Computed values

Task: estimate the HSE12s result for NiPdZn2As2 [P-4m2] (+1.5% uniaxial strain along [100]).
Answer: average volume per atom 16.1 Å³ per atom